Within r²SCAN ΔSCF on r²SCAN+rVV10 geometries, an O atom (in C6H18HfMgN3O; bonded to Hf and Mg; accepting an H bond from O) of the adsorbed product of the step Mg-O-H* + Hf(NMe2)4 → Mg-O-Hf(NMe2)3* + HNMe2 (earlier: MgCp2 binds at O-H and loses Cp as CpH, then H2O replaces the grafted group's Cp with OH, releasing CpH) on α-cristobalite SiO2(101) with 4.9 single silanols per nm² (coverage 0.61 per nm²) (remark: not checked against measurements; the product may have lower forms) is found to have a core-level O 1s binding-energy shift (relative to O bonded to 2 H in gaseous H2O) of -4.53 eV, an initial-state part of the O 1s shift (relative to O bonded to 2 H in gaseous H2O) of -0.95 eV and a final-state (screening) part of the O 1s shift (relative to O bonded to 2 H in gaseous H2O) of -3.58 eV. Within HSE06 ΔSCF on r²SCAN+rVV10 geometries, an O atom (in C2F3O2; bonded to C, and to Hf of the surface; one of 2 alike) of reacted CF3COOH (split into C2F3O2 (on Hf) and H (on O)) on amorphous HfO<sub>2</sub> surface at a coverage of 6.7 OH per nm² (coverage 0.84 × 10¹⁴ cm⁻²) (remark: not checked against measurements; one small patch, and a learned potential made the glass; other products may be lower) is found to have a core-level O 1s binding-energy shift (relative to O bonded to C in gaseous CF3COOH) of -2.64 eV. Within r²SCAN ΔSCF, the O atom (of those within 4 Å) whose 1s level changes most at an O vacancy holding one H (charge +1) in a-InGaZnO<sub>4</sub> (remark: not checked against measurements; a learned potential made the glass; without the cell's charged background, about 0.2 eV higher per unit of positive charge; some sites aren't minima in HSE06; some sites include a lasting rearrangement of the glass) is found to have a core-level O 1s binding-energy shift (relative to its element's mean in the defect-free film, mean over the 3 sites where it's bonded to 2 In and 2 Zn) of -0.03 eV, a core-level O 1s binding-energy shift (relative to its element's mean in the defect-free film, mean over the 4 sites where it's bonded to 3 In and 1 Zn) of -0.06 eV, a core-level O 1s binding-energy shift (relative to its element's mean in the defect-free film, mean over the 5 sites where it's bonded to 1 In and 2 Ga) of 0.46 eV, a core-level O 1s binding-energy shift (relative to its element's mean in the defect-free film, mean over the 3 sites where it's bonded to 1 In, 2 Ga and 1 Zn) of 0.78 eV, a core-level O 1s binding-energy shift (relative to its element's mean in the defect-free film, mean over the 4 sites where it's bonded to 1 In, 1 Ga and 1 Zn) of 0.07 eV and a core-level O 1s binding-energy shift (relative to its element's mean in the defect-free film, mean over the 4 sites where it's bonded to 1 In, 1 Ga and 2 Zn) of 0.49 eV. Within HSE06 ΔSCF on r²SCAN geometries, an O atom (neighbours In at 2.03 Å (which has 4 O), In at 2.09 Å (5 O), In at 2.17 Å (5 O); 3.52 Å from the defect) at interstitial H (charge -1; as H on metal; nearest metals In at 1.8 Å, In at 2.0 Å, In at 3.1 Å, In at 3.4 Å and In at 3.4 Å) in a-In<sub>2</sub>O<sub>3</sub> (remark: not checked against measurements; a learned potential made the glass; usually not the lowest form at this charge; includes a lasting rearrangement of the glass; without the cell's charged background, about 0.2 eV higher per unit of positive charge) is found to have a core-level O 1s binding-energy shift (relative to its element's mean in the defect-free film) of -0.25 eV.